| crystal | symmetry | system | functional | remark | isotropic HFCC of ²⁹Si [MHz] | ²⁹Si anisotropic HFCC A_aniso (A∥ = A_iso + 2A_aniso) [MHz] |
|---|---|---|---|---|---|---|
| diamond cubic Si | Fd-3m | Pt_Si–Hᵢ, charge 0, spin 1/2, about Cs symmetry, nucleus: Si with 3 Si at 2.33 to 2.38 Å, 1 H at 2.35 Å and 1 Pt at 2.37 Å, 2.37 Å from the atom with the most spin, mean of 2 alike | PBEsol on HSE06 geometries | the isotropic part lacks core polarization | -39.4 | -15.5 |